Simulation summary

crystal; space group; system; method; remark; Q (V_Al mechanism, equilibrium, Au-rich, from the most stable site) [eV]; equilibrium activation energy Q for diffusion via Al vacancies in the Al-rich limit, measured from its lowest-energy site [eV]
AuAl2; Fm-3m; dissolved V, rich limits set by the pure elements or spontaneous vacancies, ignoring other compounds; optB86b-vdW on r2SCAN geometries; the same calculation in r2SCAN missed its lab check; 1.94; 2.60